Q: What does ωB97X-D3(BJ) give for the TS of the protolysis CoCl<sub>2</sub>(g) + HCOOH(g) → Co(HCOO)Cl(g) + HCl(g) (quartet surface)?
A: The Co-Cl distance (breaking bond) is 2.43 Å, the Co-Cl Mayer bond order (breaking bond) is 0.44, the H-O distance (breaking bond) is 1.60 Å, the H-O Mayer bond order (breaking bond) is 0.12, the Co-O distance (forming bond) is 1.95 Å and the Co-O Mayer bond order (forming bond) is 0.73.